- low-density amorphous structure of InGaZnO<sub>4</sub> at 4.75 grams per cubic centimetre, O atom (bonded to 1 Ga and 2 Zn at 1.84 to 2.00 Å), quenched, defect-free, sample ID 8: HSE06 on r2SCAN geometries (remark: such values missed their lab check; a learned potential made the glass) quadrupole coupling C_Q of ¹⁷O 4.83 MHz